1. tetragonal Hf1 O4 W1 (I41md): r2SCAN+rVV10 E_form -2.8 eV atom⁻¹
2. CrCo5Ga4 (P4/mmm): DFT (r2SCAN) (remark: doubtful: it includes the strain energy of another functional's geometry) E_form -0.1 eV atom⁻¹